Computed values

1. gamma-InSe in R3m, point defect Cr_i: HSE06 Cr–Se nearest-neighbour bond length for charge +2 2.67 angstrom, Cr–Se nearest-neighbour bond length for charge +1 2.75 angstrom